As₂SiTeO₈ (space group #6) by rev-vdW-DF2 → volume 15 Å³/atom
ScCu₂GaO₄ (space group #164), under 6 GPa by DFT (PBE) → me* 0.47 m0
Ti₃SeS₂ (space group #8), +0.8% axial strain in the [100] direction by DFT (PBEsol) → volume 15 Å³/atom
Mg4GeSiO8 (space group I-4) by DFT (PBEsol) → volume 12 Å³/atom